First-principles data

Calculations on gaseous Co(vtms)(CO)(NO)⁺ (doublet, rearranged, cation of: carbonyl(nitrosyl)(vinyltrimethylsilane)cobalt) with ωB97X-D3(BJ) yield a zero-point energy of 4.644 eV.

Calculations on gaseous VH(vinyl)3⁺ (triplet, rearranged, cation of: hydridotrivinylvanadium) with ωB97X-D3(BJ) yield a zero-point energy of 3.811 eV.

Calculations on gaseous Cr(CO)5(N2)⁻ (doublet, in loosely held pieces, anion of: pentacarbonyl(dinitrogen)chromium) with ωB97X-D3(BJ) yield a zero-point energy of 1.305 eV.

With ωB97X-D3(BJ), we obtain for gaseous La(vinyl)3⁺ (doublet, rearranged, cation of: trivinyllanthanum) a zero-point energy of 3.451 eV.

With ωB97X-D3(BJ), we obtain for gaseous MgCp2(OH2) (name: aquabis(cyclopentadienyl)magnesium) a zero-point energy of 5.247 eV.

Calculations on gaseous TiF4(CO)⁻ (doublet, in loosely held pieces, anion of: carbonyltetrafluorotitanium) with ωB97X-D3(BJ) yield a zero-point energy of 0.361 eV, a lowest normal-mode frequency (harmonic) of 19 cm⁻¹ and a highest harmonic frequency of 2227 cm⁻¹.

With ωB97X-D3(BJ), we obtain for gaseous AsMe2(NiPr2)⁺ (doublet, cation of: (diisopropylamino)dimethylarsine) (remark: the ion is at best metastable) a zero-point energy of 7.412 eV.

Calculations on gaseous ScEt3⁺ (doublet, cation of: triethylscandium) with ωB97X-D3(BJ) yield a zero-point energy of 5.121 eV.

Calculations on gaseous Ir(iPr-amd)(C2H4) (name: (N,N'-diisopropylacetamidinato)(ethylene)iridium) with ωB97X-D3(BJ) yield a zero-point energy of 8.169 eV.

With ωB97X-D3(BJ), we obtain for gaseous TeCl(OSiMe3)⁻ (doublet, anion of: chloro(trimethylsiloxo)tellurium) a zero-point energy of 3.141 eV.

With ωB97X-D3(BJ), we obtain for gaseous NbCl5(thf) (name: pentachloro(tetrahydrofuran)niobium) a zero-point energy of 3.471 eV.

Calculations on gaseous CoCp(chd)⁺ (doublet, cation of: (1,3-cyclohexadiene)(cyclopentadienyl)cobalt) with ωB97X-D3(BJ) yield a zero-point energy of 5.784 eV.

Calculations on gaseous Cu(acac)(thf)⁻ (doublet, in loosely held pieces, anion of: (acetylacetonato)(tetrahydrofuran)copper) with ωB97X-D3(BJ) (remark: the ion is at best metastable) yield a zero-point energy of 6.271 eV.

With ωB97X-D3(BJ), we obtain for gaseous Co(CO)2(NO)(SMe2) (name: dicarbonyl(dimethyl sulfide)(nitrosyl)cobalt) a zero-point energy of 2.767 eV.

Calculations on gaseous Co(NH2)(iPr-amd)⁻ (triplet, anion of: amido(N,N'-diisopropylacetamidinato)cobalt) with ωB97X-D3(BJ) yield a zero-point energy of 7.271 eV.

With ωB97X-D3(BJ), we obtain for gaseous Ir(iPr-amd)(C2H4)⁻ (doublet, anion of: (N,N'-diisopropylacetamidinato)(ethylene)iridium) a zero-point energy of 8.062 eV.

Calculations on gaseous Se(NH2)(NHtBu) (name: amido(tert-butylamido)selenium) with ωB97X-D3(BJ) yield a zero-point energy of 4.521 eV.

Calculations on gaseous Co(MeCp)(C4H6)⁺ (doublet, cation of: (butadiene)(methylcyclopentadienyl)cobalt) with ωB97X-D3(BJ) yield a zero-point energy of 5.527 eV.

Calculations on gaseous Se(NEtMe)2 (name: bis(ethylmethylamido)selenium) with ωB97X-D3(BJ) yield a zero-point energy of 6.074 eV.